Calculated properties

With RPBE on r2SCAN geometries, we obtain for a primary Si recoil in Si [Fd3̄m, cubic] (PKA coordinated by 4 Si, 144-atom supercell, 0 K, recoil direction [0.84 -0.49 -1], 15° from the direction to a bonded neighbor, impact parameter 0.6 Å with the Si atom 2.3 Å ahead, single trajectory, PKA energy 14.3 eV) (remark: not checked against measurements) a max. PE over trajectory frames (perfect lattice taken as zero) of 10.85 eV. Calculations on a primary N recoil in Si₃N₄ (β-Si₃N₄, 182-atom supercell, T = 0 K, single 20.6 eV recoil event, site not on a 3-fold axis, coordinated by 3 Si, initial velocity ≈3° from [101̄0] and 74° from the vector to a bonded atom, N lying 4.2 Å along and 0.2 Å off the recoil line) with r2SCAN molecular dynamics yield a ΔE_pot at 27.27 fs (relative to the pristine crystal) of 17.35 eV, a ΔE_pot at 40.74 fs (relative to the pristine crystal) of 16.40 eV, a ΔE_pot at 58.43 fs (relative to the pristine crystal) of 16.02 eV, a ΔE_pot at 88.77 fs (relative to the pristine crystal) of 14.97 eV, a ΔE_pot at 130.16 fs (relative to the pristine crystal) of 14.26 eV and a ΔE_pot at 196.63 fs (relative to the pristine crystal) of 13.86 eV. Calculations on a recoiling Si atom in SiC [P63mc] (4H polytype, on one of the polytype's inequivalent sites, bonded to 4 C, 192-atom cell at 0 K, kicked along [0 1 -1 0.21], 68° from pointing at a bonded neighbour, on a line that passes 1.7 Å from the Si atom 2.6 Å ahead, one trajectory after a recoil of 24.8 eV) with HSE06 on r2SCAN geometries (remark: not checked against measurements) yield a max. PE over trajectory frames (perfect lattice taken as zero) of 21.94 eV. With RPBE on r2SCAN geometries, we obtain for a recoiling O atom in SiO2 (α-quartz structure, bonded to 2 Si, 180-atom cell at 0 K, kicked along [0.45 0.55 -1 -0.62], 48° from pointing at a bonded neighbour, on a line that passes 0.6 Å from the O atom 4.5 Å ahead, one trajectory after a recoil of 22.6 eV) (remark: not checked against measurements) a max. PE over trajectory frames (perfect lattice taken as zero) of 15.62 eV.